Computed values

With DFT (r2SCAN), we obtain for monoclinic SrCrO4 a mean on-site interatomic force constant (IFC) for Sr of 91 N/m, a mean on-site interatomic force constant (IFC) for Cr of 1021 N/m and a mean on-site interatomic force constant (IFC) for O of 268 N/m. With DFT (r2SCAN), we obtain for Ca3Pd (Pnma, no. 62) a mean on-site interatomic force constant (IFC) for Ca of 47 N/m and a mean on-site interatomic force constant (IFC) for Pd of 39 N/m. Calculations on BaMn(BO3)2 (R-3, no. 148) with r2SCAN+U yield a mean on-site interatomic force constant (IFC) for Ba of 95 N/m, a mean on-site interatomic force constant (IFC) for Mn of 468 N/m, a mean on-site interatomic force constant (IFC) for B of 584 N/m and a mean on-site interatomic force constant (IFC) for O of 326 N/m. Calculations on Sr2Ge (Fm-3m, no. 225) with DFT (r2SCAN) yield a mean on-site interatomic force constant (IFC) for Sr of 53 N/m and a mean on-site interatomic force constant (IFC) for Ge of 60 N/m. Calculations on MgZnNiTi3O9 (P3, no. 143) with r2SCAN+U yield a mean on-site interatomic force constant (IFC) for Mg of 157 N/m, a mean on-site interatomic force constant (IFC) for Zn of 134 N/m, a mean on-site interatomic force constant (IFC) for Ni of 179 N/m, a mean on-site interatomic force constant (IFC) for Ti of 386 N/m and a mean on-site interatomic force constant (IFC) for O of 215 N/m. With r2SCAN+U, we obtain for Sr7Mn4O15 (P21/c) a mean on-site interatomic force constant (IFC) for Sr of 117 N/m, a mean on-site interatomic force constant (IFC) for Mn of 470 N/m and a mean on-site interatomic force constant (IFC) for O of 184 N/m. With r2SCAN+U, we obtain for Ruddlesden–Popper K2NiF4 a mean on-site interatomic force constant (IFC) for K of 46 N/m, a mean on-site interatomic force constant (IFC) for Ni of 248 N/m and a mean on-site interatomic force constant (IFC) for F of 89 N/m. Calculations on Cu2ZnSiTe2Se2 (C2, no. 5) with DFT (r2SCAN) yield a mean on-site interatomic force constant (IFC) for Cu of 69 N/m, a mean on-site interatomic force constant (IFC) for Zn of 80 N/m, a mean on-site interatomic force constant (IFC) for Si of 188 N/m, a mean on-site interatomic force constant (IFC) for Te of 139 N/m and a mean on-site interatomic force constant (IFC) for Se of 138 N/m.